Computed values

When an O atom (bonded to 2 In and 1 Ga; 2.67 Å from the defect) at an O vacancy (charge +2; the missing O was bonded to 1 Ga and 3 Zn; nearest metals Zn at 1.8 Å, Ga at 2.0 Å, Zn at 2.8 Å, Zn at 2.8 Å and In at 3.5 Å) in amorphous InGaZnO₄ with a low mass density of 5.24 g cm⁻³ is calculated with DFT-r2SCAN (remark: such values missed their lab check; a learned potential made the glass; includes a lasting rearrangement of the glass), the ¹⁷O quadrupolar coupling constant C_Q is 5.47 MHz and the ηQ is 0.58.

When an O atom (bonded to 2 In and 1 Ga at 1.87 to 2.32 Å) in amorphous In-Ga-Zn oxide (In:Ga:Zn = 4:2:3) (defect-free, quenched sample 1) is calculated with r²SCAN with semicore states (remark: such values missed their lab check; a learned potential made the glass), the ¹⁷O quadrupolar coupling constant C_Q is 5.06 MHz.

We ran DFT-r2SCAN on an O atom (bonded to 1 Ga and 3 Zn; 3.86 Å from the defect) at interstitial H (charge -1; as H on metal; nearest metals Ga at 1.6 Å, Zn at 2.6 Å, Zn at 2.9 Å, Zn at 3.0 Å and Zn at 3.0 Å) in amorphous In-Ga-Zn-O (In:Ga:Zn = 1:1:4) (remark: such values missed their lab check; a learned potential made the glass; usually not the lowest form at this charge; the sign means little, as η is near 1) and found that its ¹⁷O quadrupolar coupling constant C_Q is -2.57 MHz and its ηQ is 0.98.

When an O atom (bonded to 4 In; 3.47 Å from the defect) at an O vacancy holding one H (charge +1; as H on metal; the missing O was bonded to 3 In and 1 Zn; nearest metals Zn at 1.9 Å, In at 2.2 Å, In at 2.4 Å, In at 2.6 Å and In at 3.5 Å) in amorphous In-Ga-Zn-O (In:Ga:Zn = 2:1:1) is calculated with HSE06 on r²SCAN geometries (remark: such values missed their lab check; a learned potential made the glass; the sign means little, as η is near 1), the ¹⁷O quadrupolar coupling constant C_Q is 1.86 MHz.